Crystal, System, Functional, Remark, Result
the gas-phase dissociative electron attachment e⁻ + C2F5CH=CH2 → CH2CHCF2 + CF3⁻, "parent molecule: 3,3,4,4,4-pentafluoro-1-butene", ωB97M-V//ωB97X-D3(BJ), not checked against measurements, thermochemical threshold Eth(0 K) 1.77 eV
reaction Rh(cod)(Cp)* → Rh(cyclo[CH2CH2CHCHCH2CHCHCH])(Cp)* + H* on Rh(111) precovered with 5.1 H per nm², "1.57 nm² cell, cod: 1,5-cyclooctadiene", r2SCAN+rVV10//rev-vdW-DF2, the same calculation in rev-vdW-DF2 missed its lab check on clean surfaces' barriers; any barrier to entering the layer is left out; the slab's lower magnetic state isn't used, apparent activation energy relative to the gas-phase reactant -1.03 eV